Computed values

With revTPSS, we obtain for rock-salt lutetium monobismuthide (Fm-3m) a near-Fermi-level density of states (DOS, window half-width ≈ 0.4 eV) of 0.175 states/eV per atom.